Simulation summary

crystal & symmetry & case & theory & result \\
\hline
trigonal AgSbOTe & P3m1, No. 156 & at 2 GPa & revPBE+D3(BJ) & DOS near E_F (about ±0.4 eV) 0.406 states/eV per atom \\
cubic niobium subcarbide & Fd-3m, No. 227 & - & PBE & DOS near E_F (about ±0.4 eV) 0.723 states/eV per atom \\
trigonal Hf2VSnSe8 & P-3m1, No. 164 & - & r2SCAN & DOS near E_F (about ±0.4 eV) 0.240 states/eV per atom; spin polarisation near the Fermi level 65.59 %; highest spin moment of any atom 1.473 Bohr magnetons \\
trigonal In2GaNAs2 & P3m1, No. 156 & - & r2SCAN & DOS near E_F (about ±0.4 eV) 0.083 states/eV per atom \\
monoclinic Ti4FeS8 & C2/m, No. 12 & at 5 GPa & LDA & DOS near E_F (about ±0.4 eV) 0.486 states/eV per atom \\
orthorhombic VTaGe4 & Pmc21, No. 26 & - & LDA+SOC & DOS near E_F (about ±0.4 eV) 0.583 states/eV per atom \\
orthorhombic WTiO4 & Pnc2, No. 30 & - & r2SCAN & DOS near E_F (about ±0.4 eV) 0.634 states/eV per atom \\
alpha-ZrSi & Pnma & - & PBEsol & DOS near E_F (about ±0.4 eV) 0.310 states/eV per atom \\